Computed values

compound	symmetry	method	remark	result
LaYNi4Ga2	P-6m2	SevenNet-0 (machine-learned potential)	-	shear modulus (Hill average) 25.36 GPa; Young's modulus (Hill average) 68.23 GPa; elastic constant C11 131.8 GPa; elastic constant C12 66.91 GPa; elastic constant C13 52.15 GPa; elastic constant C33 82.18 GPa
TiRuCoAl	Pmmm	PET-OMat-S (machine-learned potential)	-	shear modulus (Hill average) 105.1 GPa; Young's modulus (Hill average) 266.4 GPa; Poisson's ratio (Hill average) 0.267; longitudinal speed of sound in a polycrystal 6.699 km/s; transverse speed of sound in a polycrystal 3.777 km/s; elastic Debye temperature 528.9 K
Pd7Cd	Fm-3m	PBEsol	-	shear modulus (Hill average) 56.27 GPa; Young's modulus (Hill average) 153.4 GPa; elastic constant C11 230.6 GPa; elastic constant C12 163.8 GPa; elastic constant C44 79.80 GPa; Poisson's ratio (Hill average) 0.363
Zr6C	P-31m	MACE-MPA-0 (machine-learned potential)	-	shear modulus (Hill average) 32.31 GPa; Young's modulus (Hill average) 87.12 GPa; elastic constant C11 136.9 GPa; elastic constant C12 73.77 GPa; elastic constant C13 68.11 GPa; elastic constant C33 168.0 GPa
Ta10FeCo	I4/mmm	SevenNet-0 (machine-learned potential)	-	shear modulus (Hill average) 20.38 GPa; Young's modulus (Hill average) 59.17 GPa; elastic constant C11 281.9 GPa; elastic constant C12 209.5 GPa; elastic constant C13 207.2 GPa; elastic constant C33 193.8 GPa
CrBiO3	Pm-3m	SevenNet-0 (machine-learned potential)	not the ground state	shear modulus (Hill average) 50.57 GPa; Young's modulus (Hill average) 139.3 GPa; elastic constant C11 243.8 GPa; elastic constant C12 162.9 GPa; elastic constant C44 58.69 GPa; Poisson's ratio (Hill average) 0.378
Zr5Ni4Al	P4/m	EAM (force field)	-	shear modulus (Hill average) 33.59 GPa; Young's modulus (Hill average) 92.01 GPa; elastic constant C11 152.5 GPa; elastic constant C12 82.17 GPa; elastic constant C13 115.5 GPa; elastic constant C33 131.3 GPa
Zr2Li3Ga	Fmmm	MACE-MPA-0 (machine-learned potential)	-	shear modulus (Hill average) 27.50 GPa; Young's modulus (Hill average) 71.39 GPa; Poisson's ratio (Hill average) 0.298; longitudinal speed of sound in a polycrystal 4.728 km/s; transverse speed of sound in a polycrystal 2.535 km/s; elastic Debye temperature 323.7 K